Computed values

1. CsRbH2S2 (space group Pm), under biaxial strain of +0.75% in the (100) plane: HSE06 lowest q = 0 optical phonon frequency ν_opt (minus sign if imaginary) 32.28 cm⁻¹
2. MgCd4Se5 (space group R3m): HISS lowest q = 0 optical phonon frequency ν_opt (minus sign if imaginary) 26.77 cm⁻¹
3. SrPdSi3 (space group I4mm): PET-OMAD-S (machine-learned potential) lowest q = 0 optical phonon frequency ν_opt (minus sign if imaginary) 122.6 cm⁻¹
4. Ta2WMo (space group Fm-3m): HSE06 lowest q = 0 optical phonon frequency ν_opt (minus sign if imaginary) 173.5 cm⁻¹
5. SrZn2F6 (space group P-31m), uniaxial strain ε = +2% along [1-100]: r2SCAN lowest q = 0 optical phonon frequency ν_opt (minus sign if imaginary) 90.22 cm⁻¹, average ε_∞ 2.183, isotropically averaged refractive index n(λ → ∞) 1.477
6. CaNi2InZn2 (space group P-3m1): MACE-MPA-0 (machine-learned potential) lowest q = 0 optical phonon frequency ν_opt (minus sign if imaginary) 82.18 cm⁻¹
7. Li2InGaTe4 (space group I-4): r2SCAN lowest q = 0 optical phonon frequency ν_opt (minus sign if imaginary) 48.11 cm⁻¹
8. Al4AsSb3 (space group I-42m): PBEsol lowest q = 0 optical phonon frequency ν_opt (minus sign if imaginary) 66.99 cm⁻¹